DFT results

With DFT (PBE), we obtain for B2 YRh a ρ_calc of 7.87 g/cm3, an energy relative to competing phases of -71 meV atom⁻¹, a cohesive energy of the solid of 5.79 eV per atom and a D(EF) of 0.49 per eV per atom.
With HSE06 hybrid DFT, we obtain for monoclinic Rb₃As₇ [P2₁/m] a calculated minimum direct band gap of 2.05 eV.
With r2SCAN meta-GGA, we obtain for trigonal Li₃ScO₃ [P3̄1m] a compression modulus of 107 GPa.
With r2SCAN meta-GGA, we obtain for monoclinic RbLiMgO₂ [C2/m] a ρ_calc of 3.56 g/cm3, an energy relative to competing phases of 3 meV atom⁻¹ and a cohesive energy of the solid of 4.04 eV per atom.